Simulation summary

compound, space group, functional, result
Er(SeO3)Cl, Pnma, r2SCAN, mean atoms-in-molecules (AIM) charge on Er 2.26 e; mean atoms-in-molecules (AIM) charge on Se 2.14 e; mean atoms-in-molecules (AIM) charge on Cl -0.76 e; mean atoms-in-molecules (AIM) charge on O -1.21 e
Ca2Rh4IrB4, Fmmm, r2SCAN, mean atoms-in-molecules (AIM) charge on Ca 1.43 e; mean atoms-in-molecules (AIM) charge on Rh -0.44 e; mean atoms-in-molecules (AIM) charge on Ir -0.86 e; mean atoms-in-molecules (AIM) charge on B -0.06 e
Li4CuV5O15Cl, P4, r2SCAN+U, mean atoms-in-molecules (AIM) charge on Li 0.92 e; mean atoms-in-molecules (AIM) charge on Cu 1.24 e; mean atoms-in-molecules (AIM) charge on V 2.30 e; mean atoms-in-molecules (AIM) charge on O -1.04 e; mean atoms-in-molecules (AIM) charge on Cl -0.78 e
Rb2K2OAt2, I4/mmm, r2SCAN+rVV10, mean atoms-in-molecules (AIM) charge on Rb 0.78 e; mean atoms-in-molecules (AIM) charge on K 0.78 e; mean atoms-in-molecules (AIM) charge on O -1.52 e; mean atoms-in-molecules (AIM) charge on At -0.80 e